According to r²SCAN, an In atom (bonded to 6 O; 3.87 Å from the defect) at interstitial H (charge -1; as H on metal; nearest metals Zn at 1.6 Å, In at 2.1 Å, Zn at 2.8 Å, In at 3.0 Å and Ga at 3.3 Å) in InGaZnO<sub>4</sub> with an amorphous structure (remark: not checked against measurements; a learned potential made the glass; usually not the lowest form at this charge; without the cell's charged background, about 0.2 eV higher per unit of positive charge; with the core hole its sign may differ) has an initial-state In 1s binding-energy shift (relative to its element's mean in the defect-free film) of -0.48 eV and an initial-state In 1s binding-energy shift (relative to the same atom without the defect) of -0.15 eV.